r2SCAN+rVV10 run on SiC2N6H12F6 (space group C2/m) finished: rms displacement of Si along the a axis at 298 K = 0.121 angstrom, square root of the b-axis mean-square displacement of Si at 298 K = 0.124 angstrom, rms displacement of Si along c at 298 K = 0.156 angstrom, rms displacement of C along the a axis at 298 K = 0.144 angstrom, square root of the b-axis mean-square displacement of C at 298 K = 0.143 angstrom, rms displacement of C along c at 298 K = 0.150 angstrom
r2SCAN run on ordered In0.25Al0.75N (space group Cm) finished: mean αL (1300 K) = 6.1 10⁻⁶/K
r2SCAN run on Sr2IrPd3As4 (space group P-4m2) finished: magnitude of the Ir quadrupole coupling constant = 109 MHz, Ir NQR frequency ν_NQR (highest line) = 54.4 MHz
r2SCAN run on Cu2Al2Se3S (space group C2) finished: refractive index for light polarized at θ = 83° from z and φ = 180° from x = 2.574, refractive index for light polarized at θ = 7° from z and φ = 0° from x = 2.610
r2SCAN run on Pd3Pt2Bi2 (space group C2/m) finished: principal component of the electric field gradient at the platinum site = -6.21 ×10²¹ V/m², asymmetry parameter η of the Pt EFG tensor = 0.03
r2SCAN + spin-orbit coupling run on Ni2Rh4Zn (space group C2/m) finished: MCA constant = 0.62 MJ/m³, magnetocrystalline anisotropy (MCA) = 0.058 meV per magnetic atom, μ₀H_a = 3.3 T, κ (magnetic hardness) = 1.84, upper limit of the energy product = 46 kJ/m³
r2SCAN+rVV10 run on ordered Mg0.2Cd0.8Te (space group I-4m2) finished: root-mean-square displacement of Mg along one axis at 0 K = 0.064 angstrom, root-mean-square displacement of Cd along one axis at 0 K = 0.049 angstrom, root-mean-square displacement of Te along one axis at 0 K = 0.044 angstrom
r2SCAN + spin-orbit coupling run on CaMnPtGe2 (space group I-4m2) finished: orbital contribution to the Mn magnetic moment with spins oriented along [1 0 0.05] = 0.027 μB, orbital magnetic moment of manganese with spins along the b axis = 0.011 μB
r2SCAN + spin-orbit coupling run on In2MoO6 (space group P4_2/mnm) (remark: The undoped crystal's own electrons and holes change the coefficient by 10 μV/K or more up to 10¹⁸ per cm³ at 900 K, and the second set's often at heavier doping and lower temperature too. Those values hang on the gap, and on giving electrons and holes the same relaxation time. r2SCAN usually makes a gap too narrow. HSE06 gives these bands a gap of 2.32 eV) finished: thermoelectric power of the undoped crystal at 600 K with density-of-states scattering = -1046 μV/K
r2SCAN run on Ta2Ir2In (space group P4/mbm) finished: asymmetry parameter η of the Ta EFG tensor = 0.13, principal component of the electric field gradient at the iridium site = -12.9 ×10²¹ V/m², asymmetry parameter η of the Ir EFG tensor = 0.67
r2SCAN run on Zr3Fe2Cu (space group P4/mmm) finished: universal elastic anisotropy index = 1.1
r2SCAN+rVV10 run on Cs3NpPu2Se6 (space group C2/m) finished: computed smallest direct gap = 0.73 eV
r2SCAN run on HgCd(SCN)4 (space group I-4) finished: principal component of the electric field gradient at the mercury site = 12.7 ×10²¹ V/m², asymmetry parameter η of the Hg EFG tensor = 0.00, magnitude of the Hg quadrupole coupling constant = 119 MHz, Hg NQR frequency ν_NQR (highest line) = 59.4 MHz
r2SCAN + spin-orbit coupling run on MoMnNi14 (space group P4/mmm) finished: Mn orbital moment for magnetization along the c axis = 0.014 μB, Mn orbital magnetic moment (spin quantization axis along a) = 0.016 μB
r2SCAN+rVV10 run on Te2Se (space group P6_3mc) finished: root-mean-square displacement of Te along one axis at 298 K = 0.133 angstrom, root-mean-square displacement of Se along one axis at 298 K = 0.130 angstrom
r2SCAN run on Ca2AuGa4Al3 (space group P-4m2), Au-197 Mossbauer data finished: Mössbauer quadrupole splitting of gold = -0.94 mm/s, principal component of the electric field gradient at the gold site = -8.85 ×10²¹ V/m², asymmetry parameter η of the Au EFG tensor = 0.00
r2SCAN + spin-orbit coupling run on CaMn2C2 (space group Fddd) finished: MCA constant = 0.28 MJ/m³, magnetocrystalline anisotropy (MCA) = 0.053 meV per magnetic atom
r2SCAN+rVV10 with HSE06 band edges run on hexagonal antiperovskite Ba3SbN (space group P63/mmc), O on N's site, in the growth that favours it most (remark: further charges may be stable) finished: E_form (EF at midgap) = -0.54 eV
r2SCAN run on DyCr4Al8 (space group I4/mmm) finished: Néel temperature excluding 4f moments = 1710 K, fastest spin-wave speed = 130 km/s
HSE06 + spin-orbit coupling run on LuN (space group Fm-3m) finished: ratio of electrical conductivity to relaxation time at 600 K without doping = 0.0035 ×10¹⁸ per Ω m s, ratio of electrical conductivity to relaxation time at 900 K without doping = 0.084 ×10¹⁸ per Ω m s
r2SCAN with HSE06 band edges run on CuAu-ordered GaAs0.5P0.5 (space group P-4m2), interstitial arsenic finished: ZPL energy for hole capture by the -1 charge state = 0.96 eV, relaxation energy for hole capture in charge state -1 = 0.25 eV, ⟨ħω⟩ (h⁺ capture, initial q = -1) = 31 meV, vertical emission energy for radiative hole capture by the -1 state = 0.71 eV, emission bandwidth at room temperature for hole capture by a center of charge -1 = 0.28 eV
r2SCAN+rVV10 run on K4CaCe3S8 (space group R-3m) finished: mean Bader basin volume V_Bader of K = 21.1 Å^3, mean Bader basin volume V_Bader of Ca = 13.6 Å^3, mean Bader basin volume V_Bader of Ce = 19.7 Å^3, mean Bader basin volume V_Bader of S = 34.5 Å^3
r2SCAN with HSE06 band edges run on thoreaulite (SnTa2O6), tungsten-for-tantalum substitution, at the allowed chemical potentials that minimize its formation energy finished: charge-state +1 formation energy (EF at the VB maximum) = -1.38 eV, charge-state 0 formation energy (EF at the VB maximum) = 0.63 eV, charge-state -1 formation energy (EF at the VB maximum) = 2.91 eV
HSE06 + spin-orbit coupling run on Ba5Nb2O9(O2) (space group C2/c), mobile holes (h⁺) finished: highest power factor normalised by the relaxation time at room temperature = 5.3 ×10¹⁰ W/(m K² s), highest power factor normalised by the relaxation time at 600 K = 6.5 ×10¹⁰ W/(m K² s), highest power factor normalised by the relaxation time at 900 K = 5.8 ×10¹⁰ W/(m K² s)